Simulation summary

ωB97X-D3(BJ) predicts that gaseous ZrCp(OH)3⁺ (doublet, cation of: (cyclopentadienyl)trihydroxozirconium) has a smallest O-Zr-O angle of 108 degrees and a largest O-Zr-O angle of 112 degrees.